Computed values

Calculations on a neutral C vacancy (site 6 of 6) in Nb3WV2C6 (space group Pm) (24-atom cell) with HSE06 yield a density of states N(E) averaged over approximately E_F ± 0.4 eV of 0.356 states/eV per atom. With r2SCAN, we obtain for the point defect Mo(Nb) in Sc2NbZn (space group P4/mmm) (site fraction 1/8) (remark: doubtful: the average over energy may be far from the value at the Fermi level itself, and can even change the other way) a density of states N(E) averaged over approximately E_F ± 0.4 eV of 0.847 states/eV per atom. With rev-vdW-DF2, we obtain for Bi3S4 (space group C2/m) a density of states N(E) averaged over approximately E_F ± 0.4 eV of 0.295 states/eV per atom. Calculations on the point defect Cd(In) (site 1 of 2) in In4BSb5 (space group Cm) (site fraction 1/12) with r2SCAN+rVV10 yield a density of states N(E) averaged over approximately E_F ± 0.4 eV of 0.179 states/eV per atom.